First-principles data

Within DFT-LDA, AcTe in Fm-3m, No. 225 is found to have a density of 8.36 g/cm³, an energy above competing phases of -116 meV/atom and a states at Fermi level of 0.62 per eV per atom.

Within r2SCAN meta-GGA, Pt9Ag17In in R3m, No. 160 (non-spin-polarized) is found to have a density of 13.85 g/cm³, a cohesive energy of 3.86 eV/atom and a states at Fermi level of 0.356 per eV per atom.